{"formula": "lithium scandium manganese selenide (Li₂ScMnSe₄)", "sg": "P2/m", "case": "S-for-Se substitution (S_Se) (next to 3 Li, 2 Mn and 1 Sc), site fraction 1/16", "xc": "DFT-PBEsol", "a-axis length [Å]": 6.415, "unit-cell edge length b [Å]": 3.733, "c [Å]": 6.617, "average of the 6 shortest interatomic distances from the doping site [Å]": 2.559, "ΔV/V (per-atom volumes) [%]": -0.801}
{"formula": "tungsten silicide (W₃Si₄)", "sg": "I4/mmm", "xc": "DFT-r2SCAN", "a-axis length [Å]": 3.182, "c [Å]": 19.00, "ρ_calc [g/cm3]": 11.46, "avg. NN distance r_NN [Å]": 2.576, "shortest interatomic distance [Å]": 2.563}
{"formula": "Fe₂ScYCGe₂", "sg": "Cm", "xc": "DFT-r2SCAN", "a-axis length [Å]": 10.45, "unit-cell edge length b [Å]": 3.886, "c [Å]": 6.646}
{"formula": "chalcopyrite CdSiAs₂", "case": "Be-for-Cd substitution (Be_Cd), site fraction 1/8", "xc": "DFT-HSE06", "a-axis length [Å]": 5.831, "c [Å]": 10.97, "average of the 4 shortest interatomic distances from the doping site [Å]": 2.392, "ΔV/V (per-atom volumes) [%]": -2.655}
{"formula": "Pt₂V₂SSe₇", "sg": "Pm", "xc": "r2SCAN+D3(BJ)", "a-axis length [Å]": 5.910, "unit-cell edge length b [Å]": 3.574, "c [Å]": 11.91}
{"formula": "neodymium cobalt silicide (NdCoSi₃)", "sg": "I4mm", "case": "Gd-for-Nd substitution (Gd_Nd), site fraction 1/5", "xc": "DFT-PBEsol", "a-axis length [Å]": 4.040, "c [Å]": 9.523, "average of the 17 shortest interatomic distances from the doping site [Å]": 3.109, "ΔV/V (per-atom volumes) [%]": -0.317}
{"formula": "Mg2Si2P3As", "sg": "C2", "case": "Sb substituting for P (site 2 of 2), 1 in 12", "xc": "DFT-r2SCAN", "a-axis length [Å]": 11.84, "unit-cell edge length b [Å]": 5.809, "c [Å]": 5.825, "average of the 4 shortest interatomic distances from the doping site [Å]": 2.634, "ΔV/V (per-atom volumes) [%]": 2.280}
{"formula": "CrCo8", "sg": "I4/mmm", "case": "Zn substituting for Co (next to 11 Co and 1 Cr), 1 in 24", "xc": "DFT-r2SCAN", "remark": "doubtful: the cells may be in different spin or electronic states, so their differences needn't come from the stated change", "a-axis length [Å]": 7.532, "c [Å]": 3.548, "average of the 12 shortest interatomic distances from the doping site [Å]": 2.537, "ΔV/V (per-atom volumes) [%]": 0.153}
{"formula": "barium magnesium oxide (Ba₃MgO)", "sg": "Pm-3m", "case": "Zn-for-Mg substitution (Zn_Mg), site fraction 1/8", "xc": "DFT-r2SCAN", "a-axis length [Å]": 5.573, "average of the 12 shortest interatomic distances from the doping site [Å]": 3.891, "ΔV/V (per-atom volumes) [%]": -0.881}
{"formula": "hafnium ruthenium silicide (Hf₂RuSi₂)", "sg": "C2/m", "xc": "DFT-r2SCAN", "a-axis length [Å]": 9.914, "unit-cell edge length b [Å]": 3.997, "c [Å]": 9.422, "ρ_calc [g/cm3]": 10.39, "avg. NN distance r_NN [Å]": 2.508, "conventional-cell β [°]": 118.3}
{"formula": "AgSnInSe3", "sg": "Cmcm", "case": "Cu substituting for Sn, 1 in 6", "xc": "DFT-r2SCAN", "a-axis length [Å]": 3.974, "unit-cell edge length b [Å]": 13.66, "c [Å]": 10.97, "average of the 6 shortest interatomic distances from the doping site [Å]": 2.737, "ΔV/V (per-atom volumes) [%]": -3.216}
{"formula": "hafnium titanium silicide (HfTiSi)", "sg": "P31m", "xc": "DFT-r2SCAN", "a-axis length [Å]": 6.981, "c [Å]": 3.648}
{"formula": "wurtz-kesterite SnZnLi₂Se₄", "case": "Pb-for-Li substitution (Pb_Li) (site 1 of 2), site fraction 1/8", "xc": "DFT-HSE06", "a-axis length [Å]": 6.757, "unit-cell edge length b [Å]": 7.192, "c [Å]": 10.90, "average of the 4 shortest interatomic distances from the doping site [Å]": 2.939, "ΔV/V (per-atom volumes) [%]": 4.347}
{"formula": "VCu intermetallic", "sg": "Pmma", "xc": "DFT-r2SCAN", "a-axis length [Å]": 4.244, "unit-cell edge length b [Å]": 2.449, "c [Å]": 4.733, "ρ_calc [g/cm3]": 7.728, "avg. NN distance r_NN [Å]": 2.449, "avg. distance from Cu to its 12 NNs [Å]": 2.595}
{"formula": "strontium germanide (Sr₅Ge₃)", "sg": "I4/mcm", "case": "As-for-Ge substitution (As_Ge) (9-fold site), site fraction 1/12", "xc": "DFT-r2SCAN", "a-axis length [Å]": 8.140, "c [Å]": 15.79, "mean distance between the dopant and the closest atom [Å]": 2.598, "ΔV/V (per-atom volumes) [%]": -0.478}
{"formula": "Cd₈Se₅Te₃", "sg": "Pm", "case": "Sb-for-Se substitution (Sb_Se) (site 1 of 5), site fraction 1/10", "xc": "DFT-r2SCAN", "a-axis length [Å]": 7.322, "unit-cell edge length b [Å]": 4.416, "c [Å]": 15.58, "average of the 4 shortest interatomic distances from the doping site [Å]": 2.753, "ΔV/V (per-atom volumes) [%]": 1.116}
{"formula": "hafnium molybdenum silicide (HfMoSi)", "sg": "P31m", "case": "Ta-for-Mo substitution (Ta_Mo), site fraction 1/9", "xc": "DFT-r2SCAN", "a-axis length [Å]": 7.026, "c [Å]": 3.481, "average of the 4 shortest interatomic distances from the doping site [Å]": 2.614, "ΔV/V (per-atom volumes) [%]": 0.801}
{"formula": "BaNi₃Ga₂ intermetallic", "sg": "P-1", "case": "Sr-for-Ba substitution (Sr_Ba), site fraction 1/4", "xc": "DFT-r2SCAN", "a-axis length [Å]": 4.203, "unit-cell edge length b [Å]": 7.527, "average of the 16 shortest interatomic distances from the doping site [Å]": 3.500, "ΔV/V (per-atom volumes) [%]": -1.879}
{"formula": "CaMgY₂Au₄ intermetallic", "sg": "R-3m", "case": "Ti-for-Ca substitution (Ti_Ca), site fraction 1/4", "xc": "DFT-r2SCAN", "a-axis length [Å]": 4.950, "c [Å]": 24.29, "average of the 8 shortest interatomic distances from the doping site [Å]": 2.811, "ΔV/V (per-atom volumes) [%]": -1.174}
{"formula": "cubic inverse perovskite Ca₃GeO", "case": "Zr-for-Ca substitution (Zr_Ca), site fraction 1/21", "xc": "DFT-r2SCAN", "a-axis length [Å]": 4.689, "average of the 2 shortest interatomic distances from the doping site [Å]": 2.353, "ΔV/V (per-atom volumes) [%]": -0.949}
{"formula": "barium vanadium oxide (Ba₅V₅O₁₄)", "sg": "P-3m1", "case": "C-for-O substitution (C_O) (2-fold site), site fraction 1/14", "xc": "DFT-r2SCAN", "a-axis length [Å]": 5.772, "c [Å]": 12.09, "mean distance between the dopant and the closest atom [Å]": 1.692, "ΔV/V (per-atom volumes) [%]": 0.458}
{"formula": "TaMnRuGa intermetallic", "sg": "F-43m", "xc": "DFT-PBEsol", "a-axis length [Å]": 6.035}
{"formula": "TiPt4Pd3Si8", "sg": "Pm", "xc": "DFT-r2SCAN", "a-axis length [Å]": 5.579, "unit-cell edge length b [Å]": 3.514, "c [Å]": 12.32}
{"formula": "rubidium potassium silver phosphide (RbKAgP)", "sg": "Amm2", "case": "Ba-for-Rb substitution (Ba_Rb), site fraction 1/8", "xc": "DFT-r2SCAN", "a-axis length [Å]": 5.993, "unit-cell edge length b [Å]": 10.06, "c [Å]": 7.841, "average of the 15 shortest interatomic distances from the doping site [Å]": 3.740, "ΔV/V (per-atom volumes) [%]": -0.876}
{"formula": "BiCa₄Te₂I", "sg": "I4/mmm", "case": "Ge-for-Bi substitution (Ge_Bi), site fraction 1/4", "xc": "DFT-r2SCAN", "a-axis length [Å]": 6.390, "c [Å]": 13.00, "average of the 6 shortest interatomic distances from the doping site [Å]": 3.059, "ΔV/V (per-atom volumes) [%]": -1.179}
{"formula": "sodium iron selenide (Na₂FeSe₂)", "sg": "Ibam", "xc": "DFT-HSE06", "remark": "not the ground state", "a-axis length [Å]": 6.747, "unit-cell edge length b [Å]": 12.00, "c [Å]": 5.758}
{"formula": "RuRh2Pd", "sg": "P4/mmm", "case": "Cu substituting for Ru, 1 in 8", "xc": "DFT-r2SCAN", "a-axis length [Å]": 2.694, "c [Å]": 7.671, "average of the 12 shortest interatomic distances from the doping site [Å]": 2.657, "ΔV/V (per-atom volumes) [%]": -0.284}
{"formula": "VAg₃SSe₃", "sg": "R3m", "xc": "DFT-r2SCAN", "a-axis length [Å]": 8.497, "c [Å]": 10.91}
{"formula": "Fe₃Co₄Al intermetallic", "sg": "P4/mmm", "case": "Cd-for-Al substitution (Cd_Al), site fraction 1/4", "xc": "DFT-r2SCAN", "a-axis length [Å]": 4.025, "c [Å]": 5.727, "average of the 8 shortest interatomic distances from the doping site [Å]": 2.558, "ΔV/V (per-atom volumes) [%]": 1.423}
{"formula": "Hg₃Cd₂S₃Se₂", "sg": "Imm2", "xc": "DFT-HSE06", "a-axis length [Å]": 4.256, "unit-cell edge length b [Å]": 4.255, "c [Å]": 29.97, "ρ_calc [g/cm3]": 6.613, "avg. NN distance r_NN [Å]": 2.583, "shortest interatomic distance [Å]": 2.559}
{"formula": "Ag2CdSiTe4", "sg": "I-42m", "xc": "DFT-HSE06", "a-axis length [Å]": 6.298, "c [Å]": 12.76, "ρ_calc [g/cm3]": 5.684, "avg. NN distance r_NN [Å]": 2.638, "shortest interatomic distance [Å]": 2.531}
{"formula": "scandium silicide (Sc₅Si₃)", "sg": "P6₃/mcm", "case": "Bi-for-Sc substitution (Bi_Sc) (8-fold site), with 3.33% bismuth", "xc": "DFT-r2SCAN", "a-axis length [Å]": 7.931, "c [Å]": 5.813, "average of the 8 shortest interatomic distances from the doping site [Å]": 2.947, "ΔV/V (per-atom volumes) [%]": 0.758}